[MACE-MPA-0 (machine-learned potential)] Ba3HfTi2O9 (space group P4/mmm), +1% uniaxial strain parallel to [001]: energy difference ΔE with respect to the unstrained lattice = 0.981 meV atom⁻¹, applied uniaxial stress (σ > 0 for tension) = 2.260 GPa
[PBEsol] FeSb2 (space group Pnnm), ε_biax = -2.25% in the (010) plane, all other strains zero: energy difference ΔE with respect to the unstrained lattice = 19.50 meV atom⁻¹, mean in-plane stress (negative in compression) = -7.609 GPa
[PET-OMat-S (machine-learned potential)] NbCo2Pt (space group P4/mmm), +1% uniaxial strain parallel to [110]: energy difference ΔE with respect to the unstrained lattice = 1.314 meV atom⁻¹, applied uniaxial stress (σ > 0 for tension) = 3.128 GPa
[PET-MAD-S 1.6 (machine-learned potential)] TaO2F (space group P4/mmm), -2.4% uniaxial strain parallel to [001]: energy difference ΔE with respect to the unstrained lattice = 9.956 meV atom⁻¹, applied uniaxial stress (σ > 0 for tension) = -9.172 GPa
[r²SCAN] CuAlTi2O6 (space group R3), -0.75% biaxial strain in the (0001) plane: energy difference ΔE with respect to the unstrained lattice = 1.544 meV atom⁻¹, mean in-plane stress (negative in compression) = -3.453 GPa
[PBE+D4] trigonal Te, (0001) biaxial strain, ε = +1%: energy difference ΔE with respect to the unstrained lattice = 0.856 meV atom⁻¹, mean in-plane stress (negative in compression) = 0.415 GPa
[SevenNet-0 (machine-learned potential)] PbB2GeO6 (space group R-3), (0001) biaxial strain, ε = -1.5%: energy difference ΔE with respect to the unstrained lattice = 3.585 meV atom⁻¹, mean in-plane stress (negative in compression) = -3.314 GPa
[r²SCAN] zinc-blende GeC (space group F-43m), +2% biaxial strain in the (001) plane: energy difference ΔE with respect to the unstrained lattice = 10.27 meV atom⁻¹, mean in-plane stress (negative in compression) = 7.151 GPa
[PET-OMat-S (machine-learned potential)] Zn2SSe (space group P-4m2), (001) biaxial strain, ε = +1.5%: energy difference ΔE with respect to the unstrained lattice = 2.508 meV atom⁻¹, mean in-plane stress (negative in compression) = 1.207 GPa
[r²SCAN] ZrNCl, sheet, +1.5% uniaxial strain in its plane, at right angles to a shortest lattice vector, other dimensions held: energy difference ΔE with respect to the unstrained lattice = 1.832 meV atom⁻¹, uniaxial stress (tension positive) = 2.268 N/m
[r²SCAN] wurtzite GaSb (space group P6_3mc), (0001) biaxial strain, ε = +1%: energy difference ΔE with respect to the unstrained lattice = 2.000 meV atom⁻¹, mean in-plane stress (negative in compression) = 1.271 GPa
[rev-vdW-DF2] SnPbSeTe (space group P4/mmm), +3% uniaxial strain along [001]: energy difference ΔE with respect to the unstrained lattice = 8.884 meV atom⁻¹, applied uniaxial stress (σ > 0 for tension) = 2.769 GPa